First-principles data

ordered Al₀.₅Ga₀.₅ in P4/mmm, at p = 8 GPa; PBE; atomic volume: 15.9 Å³/atom